Simulation summary

According to PET-OMAD-S (machine-learned potential), Ru2Ir2Cu3Al7 (space group P4mm, tetragonal) has a frequency of the lowest Γ-point optical mode (negative values denote imaginary frequencies) of 51.30 1/cm.

According to DFT-PBE, RuNiGe4 (space group R-3m, rhombohedral) (uniaxial strain ε = -1% along [11-20]) has a calculated bandgap of 0.0 eV.

At the DFT-PBE level, Ca4Mn5P5 (space group Amm2, orthorhombic) shows an a-axis lattice constant of 7.753 Å, a b lattice parameter of 3.948 Å and a c lattice constant of 33.49 Å.

At the DFT-PBEsol level, LiNiGa2 (space group Fm-3m, cubic) shows a bulk modulus B0 of 105 GPa.

According to PET-OMAD-S (machine-learned potential), α-bismuth triborate (uniaxial strain ε = -1.6% along [001]) has a strain energy Es of 1.102 meV/atom and a uniaxial stress σ (positive in tension) of -1.905 GPa.

At the PBEsol+SOC level, TiMo (space group Cmmm, orthorhombic) shows a N(E) within ~0.2 eV of EF of 1.207 states/eV per atom and a mean carrier speed at the Fermi energy of 4.401 10⁵ m/s.

At the MACE-MPA-0 (machine-learned potential) level, ordered ZnSe0.4Te0.6 (space group R3m, rhombohedral) ((0001) biaxial strain, ε = -1.2%) shows an atomic volume of 27 Å³/atom.

At the DFT-PBE level, CuInSn (space group I4mm, tetragonal) (at p = 2 GPa) (remark: doubtful) shows a N(E) within ~0.2 eV of EF of 0.472 states/eV per atom and a mean carrier speed at the Fermi energy of 9.930 10⁵ m/s.